DFT results

According to PBEsol, GaAl2P3 [P3m1, trigonal] (ε_[0001] = +0.8%, uniaxial) has a minimum optical phonon frequency ω_min at the Γ point (imaginary modes negative) of 83.80 1/cm.
At the r²SCAN level, Al8N4P2SbAs [Cm, monoclinic] shows an atomic volume of 15.4 A^3/atom.